Calculated properties

Formula, Symmetry, Functional, Remark, Result, experiment
skutterudite iridium triantimonide, -, DFT-r2SCAN, -, upper limit of the phonon spectrum 225 1/cm; zone-center wavenumber νLO of the highest longitudinal mode 212 1/cm; ⟨ωph⟩ 148 1/cm; TD derived from the average phonon frequency 283 K; largest phonon DOS gap 0 1/cm; E_ZPE 27.5 meV per atom, Debye temperature = 303 K (skutterudite)
Dion–Jacobson layered perovskite BiCsNb2O7, -, DFT-r2SCAN, -, upper limit of the phonon spectrum 945 1/cm; ⟨ωph⟩ 317 1/cm; TD derived from the average phonon frequency 608 K; largest phonon DOS gap 80 1/cm; E_ZPE 59.0 meV per atom; constant-volume specific heat capacity at 298 K 0.342 kJ/(kg K), -
trigonal Be2CaP2, P-3m1, DFT-r2SCAN, -, upper limit of the phonon spectrum 569 1/cm; zone-center wavenumber νLO of the highest longitudinal mode 569 1/cm; ⟨ωph⟩ 321 1/cm; TD derived from the average phonon frequency 616 K; largest phonon DOS gap 34 1/cm; E_ZPE 59.7 meV per atom, -
cubic FeGaIrTi, F-43m, DFT-r2SCAN, "may be too low, without LO-TO splitting", upper limit of the phonon spectrum 341 1/cm, -
monoclinic Ca4Hf4O11, Pm, DFT-r2SCAN, -, upper limit of the phonon spectrum 791 1/cm; ⟨ωph⟩ 308 1/cm; TD derived from the average phonon frequency 591 K; largest phonon DOS gap 39 1/cm; E_ZPE 57.3 meV per atom; constant-volume specific heat capacity at 298 K 0.367 kJ/(kg K), -
monoclinic AgF4OV, P2_1/c, DFT-r2SCAN, -, upper limit of the phonon spectrum 1010 1/cm; zone-center wavenumber νLO of the highest longitudinal mode 1010 1/cm; ⟨ωph⟩ 301 1/cm; TD derived from the average phonon frequency 577 K; largest phonon DOS gap 259 1/cm; E_ZPE 55.9 meV per atom, -
monoclinic O6Sr3Ta, P2_1/c, DFT-r2SCAN, "has imaginary modes; may be too low, without LO-TO splitting", upper limit of the phonon spectrum 735 1/cm, -
tetragonal F6OSr4, P4_2/nmc, DFT-r2SCAN, -, upper limit of the phonon spectrum 461 1/cm; zone-center wavenumber νLO of the highest longitudinal mode 461 1/cm; ⟨ωph⟩ 218 1/cm; TD derived from the average phonon frequency 418 K; largest phonon DOS gap 13 1/cm; E_ZPE 40.5 meV per atom, -